Formula & Symmetry & Theory & Result \\
\hline
YbAuSn & Imm2 & r2SCAN & elastic shear modulus 37.3 GPa; E-modulus 95.5 GPa; Poisson's ratio 0.28; crystal density 11.6 g/cc; inverse volume compressibility 67.2 GPa; Ranganathan–Ostoja-Starzewski anisotropy index 0.31 \\
ZrPd$_6$In$_5$ & Immm & r2SCAN & Drude plasma energy ħΩ_p 3.85 eV; root-mean-square Fermi velocity 5.29 ×10⁵ m/s; product of resistivity and mean free path 18.9 ×10⁻¹⁶ Ω m²; ħω_p,min 2.69 eV; maximum plasma frequency 4.57 eV; resistivity × MFP along the best axis 14.3 ×10⁻¹⁶ Ω m² \\
elpasolite cesium sodium lanthanum chloride & - & r²SCAN+rVV10 & bulk modulus B$_0$ 23 GPa \\
CaPd$_6$Ga$_{12}$ & R$\bar{3}$m & r2SCAN & mean atomic volume 17 Å3/atom \\